First-principles data

PBE0 run on Zr2Sn3S7Se3 in P1, Nb substituting for Zr (next to 6 S), 1 in 4 finished: net spin moment of the cell = 1 μB, largest spin moment on one atom = 0.597 μB
r2SCAN run on tetragonal MgMnPd14 intermetallic in No. 123, neutral vacant Pd site (site 1 of 5), 32-atom cell (remark: doubtful) finished: net spin moment of the cell = 15.26 μB
PBEsol run on Sr2Sb2O7 weberite, neutral vacant Sb site (site 1 of 2), 44-atom cell finished: net spin moment of the cell = 5 μB
HSE06 run on trigonal CoSrSeO6 in No. 149, neutral H interstitial, 27-atom cell finished: net spin moment of the cell = 2 μB, largest spin moment on one atom = 0.921 μB
r²SCAN+rVV10 run on γ-PbGe4O9, substitutional In on the Ge site (site 3 of 3), 1 in 8 finished: net spin moment of the cell = 1 μB, largest spin moment on one atom = 0.145 μB
r2SCAN run on trigonal sodium titanium fluoride Na2TiF6 in No. 162, neutral native Na interstitial, 27-atom cell finished: net spin moment of the cell = 1 μB, largest spin moment on one atom = 0.268 μB
r²SCAN+D3(BJ)-ATM run on orthorhombic TaCl3Br in No. 71, substitutional Se on the Br site, 1 in 8 finished: net spin moment of the cell = 1 μB, largest spin moment on one atom = 0.291 μB
r2SCAN run on orthorhombic Al6As5Sb in No. 21, neutral vacant As site (site 2 of 3), 24-atom cell (remark: doubtful: the moment doesn't fit the electron count, so bands are partly filled on this k-mesh) finished: net spin moment of the cell = 0.778 μB, largest spin moment on one atom = 0.087 μB
r²SCAN+rVV10 run on monoclinic AgGeTaO5 in No. 15, neutral vacant Ag site, 32-atom cell finished: net spin moment of the cell = 1 μB, largest spin moment on one atom = 0.202 μB
PBEsol run on orthorhombic ZnSeO3 in No. 62, substitutional P on the O site (1-fold site), 4.17% P finished: net spin moment of the cell = 1 μB, largest spin moment on one atom = 0.373 μB
r²SCAN+D4 run on cubic cesium rubidium mercury telluride CsRbHgTe in No. 216, neutral Te-on-Hg antisite, 32-atom cell finished: net spin moment of the cell = 2 μB, largest spin moment on one atom = 0.794 μB
HLE17 run on monoclinic cesium actinium lanthanum sulfide Cs2AcLaS4 in No. 10, neutral vacant Ac site, 32-atom cell finished: net spin moment of the cell = 2.992 μB, largest spin moment on one atom = 0.359 μB
vdW-DF2 run on monoclinic magnesium zinc oxide MgZn6O7 in No. 8, substitutional Ag on the Zn site (site 3 of 6), 1 in 18 finished: net spin moment of the cell = 1 μB, largest spin moment on one atom = 0.275 μB
MVS run on rhombohedral strontium palladium bismuth oxide SrPdBi2O6 in No. 146, substitutional Na on the Sr site, 1 in 4 finished: net spin moment of the cell = 0.994 μB, largest spin moment on one atom = 0.163 μB
optB88-vdW run on TlSe-type InGaTe2 in I4/mcm, Co substituting for Ga, 1 in 8 (remark: doubtful: the moment doesn't fit the electron count, so bands are partly filled on this k-mesh) finished: net spin moment of the cell = 3.174 μB, largest spin moment on one atom = 2.194 μB
AM05 run on monoclinic Cd2STe in No. 6, substitutional Ag on the Cd site (site 4 of 6), 1 in 12 (remark: doubtful: the moment doesn't fit the electron count, so bands are partly filled on this k-mesh) finished: net spin moment of the cell = 0.549 μB, largest spin moment on one atom = 0.119 μB
r2SCAN run on monoclinic indium gallium aluminum nitride In2GaAl3N6 in No. 6, substitutional Si on the N site (site 2 of 6), 16.7% Si (remark: doubtful) finished: net spin moment of the cell = 0.250 μB, largest spin moment on one atom = 0.101 μB
MS1 run on trigonal Ga3PAs2 in No. 156, neutral vacant As site (site 1 of 4), 36-atom cell (remark: doubtful: the moment doesn't fit the electron count, so bands are partly filled on this k-mesh) finished: net spin moment of the cell = 0.875 μB, largest spin moment on one atom = 0.100 μB
PBEsol run on orthorhombic zirconium selenide ZrSe2 in No. 29, substitutional Cl on the Se site (4-fold site), 1 in 16 (remark: doubtful) finished: net spin moment of the cell = 0.003 μB, largest spin moment on one atom = 0.001 μB
PBEsol run on CrHfCN in Cm, Mn substituting for Cr, 1 in 8 (remark: doubtful) finished: net spin moment of the cell = 0.282 μB, largest spin moment on one atom = 2.011 μB
r²SCAN+rVV10 run on rhombohedral lithium copper chloride Li3CuCl4 in No. 160, substitutional Te on the Cl site (site 4 of 4), 1 in 16 finished: net spin moment of the cell = 1 μB, largest spin moment on one atom = 0.224 μB
r2SCAN run on tetragonal cesium iron fluoride CsFeF4 in No. 129, substitutional Ra on the Cs site (site 2 of 2), 1 in 4 (remark: not the ground state) finished: net spin moment of the cell = 19 μB, largest spin moment on one atom = 4.175 μB
AM05 run on zinc-blende AlSb, substitutional Br on the Sb site, 1 in 16 (remark: doubtful) finished: net spin moment of the cell = 0.254 μB, largest spin moment on one atom = 0.007 μB
r2SCAN run on hexagonal Ca3Sr3As4P2 in No. 189, substitutional Si on the P site, 1 in 6 (remark: doubtful) finished: net spin moment of the cell = 0.500 μB, largest spin moment on one atom = 0.100 μB